(11-20) SrMg2H6 surface (space group P-31m, #162), film thickness 10.2 Å
functional: DFT (r2SCAN)
remark: doubtful: the cells may differ in a second way, such as a distortion that only some of them made, so their differences needn't come from the stated change
electron affinity: 2.26 eV